According to Boltzmann equation in r²SCAN, scheelite SrWO4 in I41/a has a share of the lattice thermal conductivity that is tunnelling between modes at 300 K by the Boltzmann equation in r2SCAN of 8.05 %, a ratio of the best direction's lattice thermal conductivity to the worst's at 300 K by the Boltzmann equation in r2SCAN of 1.05, a lattice thermal conductivity in its worst direction at 300 K by the Boltzmann equation in r2SCAN of 3.02 W/(m K), a mean width of the phonons, as a share of their frequency, at 300 K by the Boltzmann equation in r2SCAN of 2.24 % and a mean lattice thermal conductivity in r2SCAN at 300 K of 3.12 W/(m K). Experiment gives SrWO4 (I41/a) a thermal conductivity of 3 W/(m K) (single crystal, 298 K).
According to Boltzmann equation in r²SCAN, Cu2SiS3 in Cmc21 has a share of the lattice thermal conductivity that is tunnelling between modes at 300 K by the Boltzmann equation in r2SCAN of 1.91 %, a ratio of the best direction's lattice thermal conductivity to the worst's at 300 K by the Boltzmann equation in r2SCAN of 1.09, a lattice thermal conductivity in its worst direction at 300 K by the Boltzmann equation in r2SCAN of 5.81 W/(m K), a mean width of the phonons, as a share of their frequency, at 300 K by the Boltzmann equation in r2SCAN of 2.98 % and a mean lattice thermal conductivity in r2SCAN at 300 K of 5.98 W/(m K). Experimentally, it has a thermal conductivity of 2.3 W/(m K) (high-temperature allotrope, polycrystal, 298 K).